First-principles data

We ran RPBE//rev-vdW-DF2 on the reaction SiH3N(CH3)2* → N(CH3)2* + SiH3* on Ni/Si-terminated NiSi(111) precovered with 2.6 Si per nm² (1.16 nm² cell) (remark: the reactant is unbound in this method, so this means little) and found that its activation barrier from the adsorbed reactant is 0.40 eV.
We ran r2SCAN on the polar o-phase of ZrO2 (Pca2_1) with Ge substituting 3.12% of the cations and 1.56% of the O sites left vacant without charge compensation (zero stress, single Zr31GeO63 SQS, homogeneous polarization switching via Pbcm, O ions crossing the cation planes) (remark: not checked against measurements) and found that its switching barrier is 137.8 meV per formula unit, its energy of the reversed state relative to the start, with the dopants left in place is 0.0 meV per formula unit and its spontaneous polarization (half the charge switched along c) is 70.0 μC/cm².
When the reaction Al(dmap)Cl* → AlCl* + dmap* on Al/Ni-terminated NiAl(110) (dmap: 1-dimethylamino-2-propoxide) is calculated with harmonic transition-state theory on r2SCAN+rVV10//rev-vdW-DF2 (remark: the same calculation in rev-vdW-DF2 missed its lab check on barriers; DFT didn't follow the whole path), the log10 of the forward rate constant in s⁻¹ (200 °C) is -1.2, the log10 of the forward rate constant in s⁻¹ (300 °C) is 1.3, the log10 of the forward rate constant in s⁻¹ (400 °C) is 3.1 and the log10 of the backward rate constant in s⁻¹ (300 °C, per site at unit coverages) is 9.9.
We ran r2SCAN+rVV10 on a surface O atom (bonded to Ga and 2 Zn; accepting an H bond from O; 2.9 Å below the adsorbate-free surface's top heavy atom) beside intact adsorbed SiMe2(NMe2)2 on amorphous InGaZnO4 bearing 6.9 OH groups per square nanometer (at a coverage of 0.86/nm²) (remark: one small patch, and a learned potential made the glass; the surface is metastable, as it has a lower form; a bond of the surface opens) and found that its bond length O-Ga is 1.81 Å, its shortest bond length O-Zn is 1.92 Å, its longest bond length O-Zn is 1.96 Å and its hydrogen-bond length from H to its acceptor (accepted from O) is 1.70 Å.
When a (111)-oriented SrTiO3/LaScO3 perovskite superlattice (3 and 1 cation planes in turn, stress-free, space group P1, pseudocubic axes a ≤ b ≤ c, single domain at 0 K and fixed strain) is calculated with LDA (remark: the same calculation in r2SCAN+rVV10 missed its lab check; the cell is polar, so this may be a frozen ferroelectric's response; omits the quantum motion that keeps real SrTiO3 non-polar), the mean static permittivity is 75.1, the static permittivity normal to the layers is 78.9, the static permittivity along a is 75.1, the static permittivity along b is 78.5 and the static permittivity along c is 71.7.
We ran HSE06-D3(BJ)//r2SCAN+rVV10 on the reaction Sn* + 4 F* + 4 Hhfac(g) → Sn vacancy + Sn(hfac)4(g) + 4 HF(g) at a top Sn atom (originally bonded to 6 F) on SnF4 (001) (simulation cell with a 1.65 nm² cross-section parallel to the surface) (remark: r2SCAN+rVV10 missed its lab check on which materials etch) and found that its overall reaction energy per atom removed is 3.95 eV.
We ran r2SCAN on an interstitial carbon impurity at the asymmetric Σ75 (3 -4 0)/(2 -11 10) grain boundary with 52.2° misorientation in RuAl (CsCl structure) (125 sites prescreened with a machine-learned potential, this one at rank 2 from the most stable, 0.75 solute atoms per square nanometre) (remark: not checked against measurements) and found that its segregation energy from its most stable site in bulk RuAl (negative if bound) is -1.48 eV.
We ran scalar-relativistic r2SCAN on the phosphorus–tantalum neutral-atom pair in isolation (lowest electronic state found, unrestricted calculation) and found that its expectation value of S² (0.6 Å apart) is 0.00, its expectation value of S² (0.7 Å apart) is 0.00, its expectation value of S² (0.8 Å apart) is 0.00, its expectation value of S² (0.9 Å apart) is 0.00, its expectation value of S² (1 Å apart) is 2.01 and its expectation value of S² (1.1 Å apart) is 2.18.
We ran LAK on r2SCAN geometries on an O atom (bonded to 4 In; 2.83 Å from the defect) at an O vacancy holding one H (charge +1; as H on metal; the missing O was bonded to 1 In and 2 Ga; nearest metals Ga at 1.8 Å, In at 2.0 Å, Ga at 2.7 Å, Ga at 3.0 Å and In at 3.2 Å) in amorphous ternary oxide containing indium and gallium in a mole ratio of 1 to 1 (remark: such values missed their lab check; a learned potential made the glass) and found that its quadrupole coupling C_Q of ¹⁷O is 1.63 MHz.
We ran rev-vdW-DF2//r2SCAN+rVV10 on the etch step (*O)TiF3 + HF(g) + H2O(g) → *OH + H2O(g) + TiF4(g) (HF breaking the last Ti-O back bond, with H2O as the proton's relay; once the site has reacted with 2 HF; Ti in place of the reacting Si atom; the site also has a dative bond to *OH) on (101) surface of α-cristobalite SiO2 with a single-silanol density of 4.9 nm⁻² (computational cell spanning 1.63 nm² in the surface plane) (remark: r2SCAN+rVV10 missed its lab check on barriers; a higher saddle may lie on the way; the saddle covers only a later part of the step; the saddle covers only part of the step) and found that its reverse barrier (from the adsorbed products) is 0.78 eV.
We ran r2SCAN on a Zn atom (bonded to 5 O; 3.86 Å from the defect) at an O vacancy holding one H (charge -1; as H on metal; the missing O was bonded to 1 In, 2 Ga and 1 Zn; nearest metals Zn at 1.5 Å, Ga at 1.8 Å, Ga at 2.1 Å, Zn at 2.6 Å and In at 3.6 Å) in In-Ga-Zn oxide (amorphous, 2:3:1 metal atomic ratio) (remark: not checked against measurements; a learned potential made the glass; metals trap two of the electrons, and in HSE06 such forms are almost never as stable as charge +1; without the cell's charged background, about 0.2 eV higher per unit of positive charge; with the core hole its sign may differ) and found that its initial-state Zn 1s binding-energy shift (relative to its element's mean in the defect-free film) is 0.02 eV and its initial-state Zn 1s binding-energy shift (relative to the same atom without the defect) is 0.10 eV.
When a Ga atom (bonded to 4 O; 3.54 Å from the defect) at an O vacancy (charge +2; the missing O was bonded to 2 Ga and 2 Zn; nearest metals Ga at 2.1 Å, Zn at 2.4 Å, Zn at 2.8 Å, Ga at 3.0 Å and Zn at 3.4 Å) in amorphous ternary oxide containing gallium and zinc in a mole ratio of 1 to 2 is calculated with r2SCAN (remark: not checked against measurements; a learned potential made the glass; includes a lasting rearrangement of the glass; without the cell's charged background, about 0.2 eV higher per unit of positive charge; with the core hole its sign may differ), the initial-state Ga 1s binding-energy shift (relative to its element's mean in the defect-free film) is -0.13 eV and the initial-state Ga 1s binding-energy shift (relative to the same atom without the defect) is -0.06 eV.
We ran r2SCAN+rVV10 on Si(100)(2×1)-H (one H atop each dimer atom) with 3.4 I per nm² substituted for H (simulation cell with a 1.18 nm² cross-section parallel to the surface) and found that its mean Bader charge (added I bonded to 1 Si) is -0.54 e and its mean I-Si bond length (added I bonded to 1 Si) is 2.471 Å.
We ran RPBE on r2SCAN geometries on amorphous Zr61Ni39 with one Ni atom replaced by Sb (mean value over the sites sampled) (remark: not checked against measurements; a learned potential made the glass; only 2 sites gave a value) and found that its substitution energy (against bulk Sb and bulk Ni) is -0.29 eV.
We ran optB88-vdW//rev-vdW-DF2 on ZnCl2(ads) → ZnCl(ads) + Cl(ads) on Rh(111) at a Zn precoverage of 11.9 nm⁻² (1.01 nm² of surface per periodic cell) (remark: the same calculation in rev-vdW-DF2 missed its lab check on clean surfaces' barriers; the surface itself rearranges; an adsorbed state may be short-lived) and found that its activation barrier from the adsorbed reactant is 0.01 eV.
When gaseous PdMe⁻ (singlet, anion of: methylpalladium) is calculated with ωB97X-D3(BJ), the zero-point energy is 0.916 eV, the lowest harmonic wavenumber is 497 cm-1 and the highest harmonic wavenumber is 3047 cm-1.
We ran r2SCAN+rVV10 on Ni ad-cluster of 4 atoms on Cu(100) (minimum-energy configuration found, non-reacted with the surface) (remark: this method missed its lab check; a larger cell may hold a lower, longer shape) and found that its binding energy per atom against isolated adatoms (positive if bound) is 0.60 eV, its energy to detach one atom as an isolated adatom is 1.13 eV, its energy per atom relative to the bulk metal is 0.82 eV, its binding energy per atom against free atoms (positive if bound) is 4.02 eV and its energy to split into adsorbed clusters of 2 and 2 atoms is 1.15 eV.
We ran r2SCAN on a Ga atom (bonded to 5 O at 1.84 to 2.20 Å) in In-Ga-Zn oxide (amorphous, 3:1:1 metal atomic ratio) (melt-quench model no. 2, without defects) (remark: such values missed their lab check; a learned potential made the glass) and found that its quadrupole coupling C_Q of ⁷¹Ga is 13.2 MHz and its field-gradient asymmetry η is 0.48.
We ran r2SCAN+rVV10 on Pca2₁ Hf0.5Zr0.5O2 with 6.25% Ce on the cation sites ((001)-oriented film at -3% epitaxial strain, biaxial, one Hf15Zr15Ce2O64 special quasirandom structure, uniform switching through the Pbcm phase, oxygen ions passing through the cation planes) and found that its mean travel of the anions relative to the cations is 0.700 Å and its effective charge of an anion over its travel is -1.95 e.
When B/Lu co-substituted wurtzite AlN with cation-site fractions of 16.7% B and 16.7% Lu (zero external stress, random alloy modelled by one Al32B8Lu8N48 SQS) is calculated with PBEsol (remark: not checked against measurements), the lattice constant a is 3.162 Å and the lattice constant c is 4.915 Å.
We ran r2SCAN+rVV10 on Al,Sc-codoped polar orthorhombic (Pca2_1) HfO2 with Al on 3.12% and Sc on 3.12% of the cation sites and compensating vacancies on 1.56% of the O sites (zero external stress, random alloy modelled by one Hf30AlScO63 SQS) and found that its volume per cation site is 32.96 Å³ and its mean polar displacement of the anions from their fluorite sites is 0.270 Å.
When a single Mn adatom on free-standing pristine graphene under 4% biaxial tensile strain (as adsorbed) is calculated with r2SCAN+rVV10, the Bader charge of Mn is 0.68 e and the shortest Mn-C distance is 2.51 Å.
We ran ωB97M-V without VV10//ωB97X-D3(BJ) on gaseous BH2(NMe3) (name: dihydrido(trimethylamine)boron) and found that its dipole moment is 5.29 D.
When molybdenum interstitial in amorphous Zr2Al2O7 (q = 0, average of the lowest-energy sites of the cells) is calculated with r2SCAN (remark: this method missed its lab check; a learned potential made the glass), the distance from Mo to its nearest atom is 2.10 Å.
When SiHOC(CH3)(CHC(CH3)(O)) on Ru(10-15) is calculated with rev-vdW-DF2 (remark: a bond is so stretched that an adsorbate may be little more than its pieces; some starts fell apart, so it may be short-lived), the O-Si bond length within the adsorbate is 1.75 Å.
When the reaction Si-H + HF → Si-F + H2 of one molecule with one Si-H bond in hydrogenated amorphous silicon carbon nitride (SiCN:H) with 21 at.% H (model composition Si46N32C26H28) (cleavage of one 1.49 Å bond chosen for a low-lying transition state, between an attacked Si bonded to 1 H, 1 N and 2 C and a leaving H bonded to 1 Si) is calculated with r2SCAN+rVV10 (remark: barely checked against measurements; the glass is a bond-switching model; other bonds change too; this glass's gap and easiest reactions may be those of defects; probably about 0.2 eV too low, to judge by coupled cluster on molecules; the highest of 2 saddles; a higher saddle may lie on the way), the transition-state energy (relative to the free gas and the empty glass) is 0.26 eV and the activation barrier (from the molecule's lowest state beside the bond) is 0.71 eV.
We ran HSE06 on r2SCAN+rVV10 geometries on monoclinic (P21/c) ZrO2 with Ge on 6.25% of the cation sites (clamped to the polar phase's (111) plane at -2% biaxial strain, in its own lowest orientation, one quasi-random Zr30Ge2O64 cell) (remark: not checked against measurements; the monoclinic phase is strongly distorted) and found that its calculated band gap (counting any defect levels) is 5.61 eV.
We ran PBE0-D3(BJ)/SMD//B3LYP-D4 on the SiH(GeH3)2-SiH3/H2O etch reaction (SiGe cluster model, Si-Si bond breaking, aqueous) (microsolvated by 3 additional waters, in pure water, direct adduct-free channel) (remark: this method missed its lab check) and found that its Gibbs energy of the reactant complex relative to the separated reactants (25 °C) is 19.1 kJ/mol, its Gibbs energy of the first transition state relative to the separated reactants (Si-O forms, Si-Si breaks and H transfer, 25 °C) is 144.0 kJ/mol, its Gibbs energy of the intermediate relative to the separated reactants (with the bond broken and a new group on the center, 25 °C) is 127.8 kJ/mol and its Gibbs energy of the product complex relative to the separated reactants (25 °C) is -19.1 kJ/mol.
We ran CCSD(T)//ωB97X-D3(BJ) on ion-pair production in the gas phase (e + SiF2ClI → SiF2Cl⁺ + I⁻ + e) (remark: not checked against measurements) and found that its thermochemical threshold energy at 0 K is 8.85 eV.
When RhNbP (space group Pnma) (crystal structure from r2SCAN, cell edges b, a, c in order of increasing length) is calculated with r2SCAN, the ballistic conductance per area (across the (111) plane) is 0.481 ×10¹⁵ S/m².
When Si on Co's site paired with one Co vacancy in CoSi2 (space group Fm-3m) is calculated with PBEsol (remark: not checked against measurements), the binding energy (positive if they attract) (Co vacancy and Si on Co's site) is -0.15 eV.
When Ga(OH)2(H2O)–PH2 + H2O (aqueous Ga–P cleavage, GaP cluster model) (hydrolytic cleavage in neat water with 4 additional explicit waters) is calculated with r2SCAN-D4/SMD//B3LYP-D4 (remark: this method missed its lab check; the change with temperature is unreliable; the metal has fewer neighbors than in many solids, so may react far more easily than its film; the metal may hold too few waters; ωB97M-V's barriers on metals are below measured ones), the log10 of the Eyring rate per bond in s⁻¹ (80 °C, in pure water) is 4.0 and the log10 of the Eyring rate per bond in s⁻¹ (160 °C, in pure water) is 5.2.